Compound	Space group	Case	Theory	Remark	Result
Ru(0001), with a quarter layer of O in hcp hollows (2×2)	-	C atom (bonded to 3 H, and to Ru of the surface) of intact adsorbed AlMe3, coverage 0.99 per nm²	r2SCAN ΔSCF on r2SCAN+rVV10 geometries	its lab check passed, but had no case like this; partly dissociated, with a bond stretched by over 18%; at best metastable, as a reacted form is lower	C 1s binding energy (referenced to the Fermi level, calibrated to one measured line) 283.71 eV
amorphous In-Ga-Zn oxide (In:Ga:Zn = 1:1:2)	-	O atom (bonded to 2 In and 1 Zn; 3.12 Å from the defect) at an O vacancy holding two H (charge +2; as one H on metal and a hydroxyl; the missing O was bonded to 2 In and 2 Zn; nearest metals Zn at 1.8 Å, In at 2.1 Å, In at 2.4 Å, Zn at 3.0 Å and Ga at 3.4 Å)	DFT-r2SCAN	such values missed their lab check; a learned potential made the glass	¹⁷O C_Q 5.61 MHz; quadrupole asymmetry parameter η 0.43
InGaZnO<sub>4</sub> in a low-density amorphous state at 5.24 g/cm³	-	Ga atom (bonded to 4 O at 1.79 to 1.86 Å), quenched, defect-free, sample ID 5	HSE06 on r2SCAN geometries	such values missed their lab check; a learned potential made the glass	gallium-71 quadrupolar coupling C_Q 15.2 MHz
a free-standing (001) film of 3 cation layers cut from rutile (P42/mnm) TiO2	-	bare, held to its symmetry	one-shot HSE06 on r2SCAN+rVV10 orbitals and geometries	not checked against measurements; keeps its phase only while its symmetry is held	surface energy γ (mean of both faces) 2.15 J m⁻²
wurtzite aluminum nitride	P6<sub>3</sub>mc	interstitial aluminum (Al<sub>i</sub>), charge +1, atom: N with 5 Al at 1.91 to 2.13 Å, 1.9 Å from the defect	PBEsol ΔSCF on r2SCAN geometries	such values missed their lab check	N 1s core-level shift relative to the perfect crystal 1.25 eV
an isolated pair of neutral Ni and La atoms	-	lowest electronic state found, the interaction energy over the bare nuclei's repulsion	scalar-relativistic r2SCAN	not checked against measurements	φ(r = 0.7 Å) 0.0213; φ(r = 0.8 Å) 0.0142; φ(r = 0.9 Å) 0.00932
diamond cubic Si	Fd-3m	Cu on Si's site, charge 0, spin 1/2, about Cs symmetry, nucleus: Si with 3 Si at 2.34 to 2.37 Å and 1 Cu at 2.37 Å, with the most spin, mean of 2 alike	DD-PBE0 on HSE06 geometries	not the lowest state that a search found; not HSE06's ground state; may be spin-contaminated; sensitive to the k-mesh	∫(ρ↑ − ρ↓) dV over the atom's Voronoi cell 0.167 electrons
restructured a-SiO<sub>2</sub> with F after substituting 2 F for each of 2.8 O atoms per nm²	-	in-plane supercell area: 1.45 nm2	r2SCAN+rVV10	from a provisional projection; one patch of a glass that a learned potential made	F-Si ICOHP (avg.), added F attached to 1 Si -9.12 eV; ⟨ICOBI⟩(F–Si), added F, CN_Si = 1 0.68
polar o-Hf<sub>0.5</sub>Zr<sub>0.5</sub>O<sub>2</sub> with 18.8% of the cations replaced by Ti	-	no applied stress, random alloy modelled by one Hf<sub>13</sub>Zr<sub>13</sub>Ti<sub>6</sub>O<sub>64</sub> SQS, single-domain, axis convention: 1 the longest axis, 3 parallel to P on the fluorite-referenced branch	DFT-r2SCAN	not checked against measurements; uncertain, as one strain is very soft	33 component of the piezoelectric strain tensor d -4.9 pm/V; 31 component of the piezoelectric strain tensor d -24.8 pm/V; 32 component of the piezoelectric strain tensor d -2.6 pm/V; 15 component of the piezoelectric strain tensor d -20.4 pm/V; 24 component of the piezoelectric strain tensor d 5.7 pm/V
polar orthorhombic (Pca21) Hf0.5Zr0.5O2 with Cr on 12.5% of the cation sites and compensating vacancies on 3.12% of the O sites	-	stress-free, one quasi-random Hf14Zr14Cr4O62 cell, single domain, axis 1 the long one and 3 along the polarization as counted from fluorite	DFT-r2SCAN	not checked against measurements	33 component of the piezoelectric strain tensor d -4.8 pm/V; 31 component of the piezoelectric strain tensor d -4.2 pm/V; 32 component of the piezoelectric strain tensor d -1.2 pm/V; 15 component of the piezoelectric strain tensor d -4.2 pm/V; 24 component of the piezoelectric strain tensor d 5.1 pm/V; d33,f (clamped film, along c) -5.97 pm/V
Ni2Si	Pnma	free-standing 0.35 nm thick (001) film, 6 atomic layers, both faces Ni-terminated and cut 0.64 Å above the next Si layer	DFT-r2SCAN	this method missed its lab check on elements' work functions	work function 4.51 eV
O vacancy in TaN(001)/m-HfO<sub>2</sub>(001)/TaN(001)	-	N = 7.5×10¹³ cm⁻², m-HfO<sub>2</sub> site coordinated to 3 Hf, 8.9 Å from the electrode's outermost plane at interface 2	DFT-r2SCAN	one site in one model; unstable Bader basins	defect-to-electrode electron transfer (Bader charge analysis) 0.00
one In atom on free-standing monolayer 1T-TiS2 with one S vacancy in the upper face	-	-	HSE06+rVV10 on r2SCAN+rVV10 geometries	the same calculation in r2SCAN+rVV10 missed its lab check	adsorption energy at the most stable site, relative to the isolated atom (positive = bound) 3.02 eV; transition-state energy for penetration relative to the free atom -0.12 eV; energy of the lowest-energy site referenced to the adatom on the pristine sheet -0.23 eV; transition-state energy for passing through the sheet, relative to an adatom on the pristine sheet 2.67 eV
bare (111)-oriented iridium surface	-	intact adsorbed H2O2, at a coverage of 0.98/nm²	r2SCAN on r2SCAN+rVV10 geometries	at best metastable, as a reacted form is lower	work function of the adsorbate-covered surface 5.47 eV
non-crystalline HfO<sub>2</sub> layer over a non-crystalline Al<sub>2</sub>O<sub>3</sub> underlayer	-	O atom (bonded to 1 Al at 1.83 Å and 3 Hf at 2.12 to 2.30 Å; 2.6 Å from the defect's centre; 0.6 Å into the amorphous HfO2 from the interface) at an O vacancy (charge -2; 0.5 Å into the amorphous Al2O3 from the interface) in a stack	r2SCAN ΔSCF on HSE06 geometries	atoms' shifts narrowly missed their lab check; one small model of the interface	O 1s BE shift vs. the same atom without the defect -0.20 eV
SiH2OC(CH3)(CHC(CH3)(O)) adsorbed on Si-terminated IrSi(011) (axes b < a < c)	-	-	rev-vdW-DF2	some starts fell apart, so it may be short-lived	d(O–Si) in the adsorbate 1.65 angstrom; longest Si–H bond in the adsorbed species 1.85 angstrom
θ-aluminum oxide	C2/m	oxygen vacancy defect (Vac<sub>O</sub>), charge -1, spin 1/2, on the O site with 3 Al at a mean 1.79 Å, about Cs symmetry, nucleus: Al with 5 O at 1.89 to 2.07 Å, with the most spin	DD-PBE0 on HSE06 geometries	-	²⁷Al C<sub>Q</sub> -6.29 MHz; ∫(ρ↑ − ρ↓) dV over the atom's Voronoi cell 0.281 electrons
4H-silicon carbide	-	gallium dopant on a carbon site (Ga<sub>C</sub>), hexagonal C position in the 4H lattice, charge q = +1, 2 unpaired e⁻	DFT-PBEsol	its small supercell probably lowers the symmetry; from a small supercell, whose images affect the defect strongly	shortest Ga–Si interatomic distance 2.17 angstrom; distance from Ga to each of its 2nd to 3rd closest Si neighbors 2.22 angstrom; Ga–Si distance (4th nearest Si atom) 2.23 angstrom
substitutional Ag on Al sites at the Σ3 (112)[1-10] STGB in CsCl-structured RuAl	-	with 4.59 solute atoms per square nanometre	r2SCAN + Landauer transport	this method missed its lab check on pure metals' clean boundaries; a lower, rearranged form isn't counted; the solute changed the boundary's structure; may not be converged	segregation-induced change in GB specific resistance 0.591 fΩ m²; RA 1.25 fΩ m²; ⟨R⟩, average electron reflection probability 63.0 %; ballistic Landauer conductance per unit area 0.5056 ×10¹⁵ S/m²
bare W(110)	-	(cyclopentadienyl)tris(dimethylamido)hafnium adsorbed on a full inhibitor layer of benzenethiol (bound by PhSH → C6H5* + S* + ½ H2; 2.0 per nm²), less one molecule per cell,, 1.48 nm² cell	transition-state theory on r2SCAN+rVV10	not checked against measurements; with estimated vibrations	Arrhenius E<sub>des</sub> for intact molecular desorption at 250 °C 1.86 eV; log10 of the pre-exponential factor for molecular desorption in s⁻¹ at 250 °C 24.0; base-10 logarithm of the rate constant for desorption of the intact molecule in s⁻¹ at 150 °C 1.8; base-10 logarithm of the rate constant for desorption of the intact molecule in s⁻¹ at 250 °C 6.0; base-10 logarithm of the rate constant for desorption of the intact molecule in s⁻¹ at 350 °C 8.9
F on O's site in amorphous In-Ga-Zn oxide (In:Ga:Zn = 1:3:2)	-	at an O site originally bonded to Ga at 1.84 Å, Zn at 1.98 Å, Ga at 2.01 Å, Zn at 2.16 Å	HSE06 (relaxed in HSE06)	a learned potential made the glass; not checked against measurements; one site in one model	ΔE<sub>rxn</sub> of O vacancy filling (½F<sub>2</sub> reference, charge 0 → +1, E<sub>F</sub> = E<sub>C</sub>, negative when favored) -3.76 eV; ΔE<sub>rxn</sub> of O vacancy filling (½F<sub>2</sub> reference, charge +2 → +1, E<sub>F</sub> = E<sub>C</sub>, negative when favored) -3.98 eV
dissociative (e,2e) reaction of gas-phase Ge(GeH<sub>3</sub>)Cl<sub>3</sub> leading to neutral Ge(GeH<sub>3</sub>)Cl<sub>2</sub> and the Cl⁺ ion	-	-	B2GP-PLYP-D3(BJ)//ωB97X-D3(BJ)	not checked against measurements	thermochemical threshold at 0 K 16.72 eV
amorphous Si<sub>3</sub>N<sub>4</sub> surface with 4.3 NH<sub>2</sub> nm⁻² and 4.3 NH nm⁻²	-	reaction [C5H7O2]* + MoO2Br2 → Br* + [C5H7O2]MoO2Br at a full inhibitor layer of acetylacetone (enol) (bound by Hacac + NH2* → C5H7O2* + NH3; 3.4 per nm²), 1.16 nm² periodic slab model	r2SCAN+rVV10	one patch of a glass that a learned potential made; the slab has a lower form	q<sub>Bader</sub> of the reacting Si atom at the transition state 2.99 e; q<sub>Bader</sub> of the reacting O atom at the transition state -1.21 e; q<sub>Bader</sub> of the reacting Mo atom at the transition state 2.33 e; q<sub>Bader</sub> of the reacting Br atom at the transition state -0.48 e
amorphous In-Ga oxide (In:Ga = 3:1)	-	In atom (bonded to 6 O; 3.47 Å from the defect) at interstitial H (charge -1; as H on metal; nearest metals Ga at 1.7 Å, In at 1.7 Å, Ga at 2.6 Å, In at 2.9 Å and In at 3.4 Å)	HSE06 on r2SCAN geometries	such values missed their lab check, which had only other elements; a learned potential made the glass; usually not the lowest form at this charge; includes a lasting rearrangement of the glass; the sign means little, as η is near 1	C_Q(¹¹⁵In) 237 MHz
SiF<sub>3</sub>/C54-TiSi<sub>2</sub>(131) (Si/Ti-terminated, axis convention a < b < c)	-	-	optB88-vdW//rev-vdW-DF2	the same calculation in rev-vdW-DF2 missed its lab check	E<sub>form</sub> (ref. HF(g), SiH<sub>4</sub>(g), H<sub>2</sub>(g)) -5.27 eV
the gas-phase dissociation Zr(allyl)Cl3 → Zr(allyl)Cl2 + Cl	-	-	B2GP-PLYP-D3(BJ)//ωB97X-D3(BJ)	not checked against measurements	dissociation energy at 0 K 4.48 eV
c-boron arsenide	-	silicon dopant on an arsenic site (Si<sub>As</sub>)	DD-RSH-CAM	this method missed its lab check	highest stable defect charge state 0.00 e; lowest stable charge state q -1 e
gas-phase ion-pair formation e⁻ + SiH2(NMe3) → SiH2⁻ + NMe3⁺ + e⁻	-	-	B2GP-PLYP-D3(BJ)//ωB97X-D3(BJ)	not checked against measurements	thermochemical threshold at 0 K 8.09 eV
[Zn(NH<sub>3</sub>)<sub>3</sub>(OH)]⁺ cation in water	-	T-4 geometry, singlet spin state	ωB97M-V/SMD//B3LYP-D4 with 12 explicit outer waters	-	net IAO charge on the outer-sphere waters -0.02 e
In<sub>2</sub>O<sub>3</sub> with an amorphous structure	-	In atom (bonded to 6 O; 3.07 Å from the defect) at interstitial H (charge +1; as a hydroxyl; nearest metals In at 2.6 Å, In at 2.7 Å, In at 2.8 Å, In at 2.9 Å and In at 3.1 Å)	DFT-r2SCAN	such values missed their lab check, which had only other elements; a learned potential made the glass	C_Q(¹¹⁵In) -236 MHz; quadrupole asymmetry parameter η 0.68
N on O's site in amorphous In-Ga-Zn oxide (In:Ga:Zn = 10:1:1)	-	at an O site originally bonded to Zn at 1.97 Å, In at 2.13 Å, Ga at 2.15 Å, In at 2.21 Å	DFT-HSE06	a learned potential made the glass; not checked against measurements, and a related check on crystals missed; one site in one model	charge-state transition level (+/−) referenced to the VBM 1.85 eV
gas-phase dissociation SiMe2(NEtMe)⁺ → SiMe(NEtMe) + CH3⁺	-	-	ωB97M-V//ωB97X-D3(BJ)	not checked against measurements	energy of dissociation at 0 K 6.44 eV